Computed values

(101)-oriented alpha-cristobalite SiO2 with 4.9 Q3 Si-OH surface sites per nm², band of the C-O stretch of CO bonded to Ru (the higher in wavenumber of 2 such; one mode per cell) at the reacting site after the step Ru(chd)(CO)3 → Ru(chd)(CO)2* + CO (chd = 1,3-cyclohexadiene), cell area 1.6 nm² by GGA-PBEsol (remark: such values missed their lab check in r2SCAN+rVV10; the product may have lower forms) → harmonic vibrational wavenumber ν̃ 1962 1/cm